r2SCAN+rVV10 predicts that MgS2O6F2 (P-3) has a bulk modulus of 23 GPa.
DFT (r2SCAN) predicts that Hf2TiPd (P4/mmm) has a bulk modulus of 127 GPa.
DFT (r2SCAN) gives Ti₇Sn₄ (R-3m) a bulk modulus of 104 GPa.
r2SCAN+rVV10 predicts that TaNSe (R-3m) has a bulk modulus of 65 GPa.
DFT (r2SCAN) predicts that Au₆ZnGe₂ (C2/m) has a bulk modulus of 90 GPa.
DFT (r2SCAN) predicts that AgCuAsO₄ (I-4) has a bulk modulus of 68 GPa.
DFT (r2SCAN) predicts that Ba₄Nb₁₄O₂₃ (Cmmm) has a bulk modulus of 181 GPa.
DFT (r2SCAN) gives Y2MgCoC (P4/mmm) a bulk modulus of 85 GPa.
DFT (r2SCAN) predicts that NbPd₅As (P4/mmm) has a bulk modulus of 172 GPa.
DFT (r2SCAN) gives La₃Y₂Ag₃ (Immm) a bulk modulus of 49 GPa.
DFT (r2SCAN) predicts that RhPd₉Cu₂ (P4/mmm) has a bulk modulus of 182 GPa.
DFT (r2SCAN) gives BaSrMgTeO₆ (F-43m) a bulk modulus of 131 GPa.
DFT (r2SCAN) gives La₂Pt₄AgSi₃ (P-4m2) a bulk modulus of 144 GPa.
DFT (r2SCAN) predicts that La₂PdCuGe₄ (Amm2) has a bulk modulus of 92 GPa.
r2SCAN+rVV10 gives Al2Se2S (I41md) a bulk modulus of 31 GPa.
DFT (r2SCAN) predicts that CoPt₁₂Cu₃ (P4/mmm) has a bulk modulus of 245 GPa.
DFT (r2SCAN) gives Ti₂Sn (Cmcm) a bulk modulus of 104 GPa.
r2SCAN+rVV10 gives chromium tritelluride (P2₁/c) a bulk modulus of 28 GPa.
DFT (r2SCAN) predicts that NiPt3 (P4/mmm) has a bulk modulus of 254 GPa.
DFT (r2SCAN) gives AgCu₃Cr₈Se₁₆ (R3m) a bulk modulus of 78 GPa.
DFT (r2SCAN) predicts that Ba₂Pt₃CuSi₄ (P-4m2) has a bulk modulus of 82 GPa.
DFT (r2SCAN) predicts that MgTa6C3S6 (C2/m) has a bulk modulus of 107 GPa.
DFT (r2SCAN) predicts that Sr₂Rh₂Cu₃ (C2/m) has a bulk modulus of 75 GPa.
DFT (r2SCAN) gives TiPt₇ (I4/mmm) a bulk modulus of 260 GPa.